Calculated properties

* Ca5Pt2 (C2/c, no. 15): r2SCAN (remark: metallic, and in good metals electrons carry most of the heat) ratio of bulk modulus to shear modulus 2.09, v_l 3.61 km s⁻¹, shear-wave speed c_s 1.95 km s⁻¹, v_m 2.18 km s⁻¹, T_D 211 K, minimum lattice thermal conductivity κ_min 0.44 W/m-K
* BaYPt2Ga2 (P-3m1, no. 164): r2SCAN (remark: metallic, and in good metals electrons carry most of the heat) ratio of bulk modulus to shear modulus 3.39, v_l 3.49 km s⁻¹, shear-wave speed c_s 1.60 km s⁻¹, v_m 1.81 km s⁻¹, T_D 189 K, minimum lattice thermal conductivity κ_min 0.46 W/m-K
* CrVAsO6 (P42nm): r2SCAN+U ratio of bulk modulus to shear modulus 1.81, v_l 9.05 km s⁻¹, shear-wave speed c_s 5.10 km s⁻¹, v_m 5.68 km s⁻¹, T_D 796 K, minimum lattice thermal conductivity κ_min 2.4 W/m-K
* Ca5Si2As (I4/mcm, no. 140): r2SCAN ratio of bulk modulus to shear modulus 1.31, v_l 5.89 km s⁻¹, shear-wave speed c_s 3.62 km s⁻¹, v_m 4.00 km s⁻¹, T_D 400 K, minimum lattice thermal conductivity κ_min 0.83 W/m-K
* Ti2CrCoPt2Al2 (P-4m2, no. 115): r2SCAN (remark: metallic, and in good metals electrons carry most of the heat) ratio of bulk modulus to shear modulus 1.95, v_l 5.71 km s⁻¹, shear-wave speed c_s 3.15 km s⁻¹, v_m 3.51 km s⁻¹, T_D 434 K, minimum lattice thermal conductivity κ_min 1.2 W/m-K
* ScAg8Al4 (I4/mmm, no. 139): r2SCAN (remark: metallic, and in good metals electrons carry most of the heat) ratio of bulk modulus to shear modulus 2.68, v_l 4.50 km s⁻¹, shear-wave speed c_s 2.25 km s⁻¹, v_m 2.52 km s⁻¹, T_D 291 K, minimum lattice thermal conductivity κ_min 0.75 W/m-K
* Ca2VO4 (Pbam, no. 55): r2SCAN+U ratio of bulk modulus to shear modulus 1.80, v_l 8.03 km s⁻¹, shear-wave speed c_s 4.54 km s⁻¹, v_m 5.05 km s⁻¹, T_D 659 K, minimum lattice thermal conductivity κ_min 1.8 W/m-K
* Ni3SiB (C2/m, no. 12): r2SCAN (remark: metallic, and in good metals electrons carry most of the heat) ratio of bulk modulus to shear modulus 2.93, v_l 6.53 km s⁻¹, shear-wave speed c_s 3.16 km s⁻¹, v_m 3.55 km s⁻¹, T_D 494 K, minimum lattice thermal conductivity κ_min 1.6 W/m-K
* C2H9N4O5P (P-1, no. 2): r2SCAN+rVV10 ratio of bulk modulus to shear modulus 3.00, v_l 4.19 km s⁻¹, shear-wave speed c_s 2.01 km s⁻¹, v_m 2.27 km s⁻¹, T_D 322 K, minimum lattice thermal conductivity κ_min 1.0 W/m-K
* Y2RuRhZn (Imm2, no. 44): r2SCAN (remark: metallic, and in good metals electrons carry most of the heat) ratio of bulk modulus to shear modulus 3.22, v_l 4.57 km s⁻¹, shear-wave speed c_s 2.14 km s⁻¹, v_m 2.41 km s⁻¹, T_D 266 K, minimum lattice thermal conductivity κ_min 0.68 W/m-K
* ordered W0.25Mo0.75 (Cm, no. 8): r2SCAN (remark: metallic, and in good metals electrons carry most of the heat) ratio of bulk modulus to shear modulus 2.08, v_l 6.11 km s⁻¹, shear-wave speed c_s 3.31 km s⁻¹, v_m 3.69 km s⁻¹, T_D 439 K, minimum lattice thermal conductivity κ_min 1.1 W/m-K
* BaRh2Si9 (C2/c): r2SCAN ratio of bulk modulus to shear modulus 1.51, v_l 6.87 km s⁻¹, shear-wave speed c_s 4.07 km s⁻¹, v_m 4.51 km s⁻¹, T_D 519 K, minimum lattice thermal conductivity κ_min 1.2 W/m-K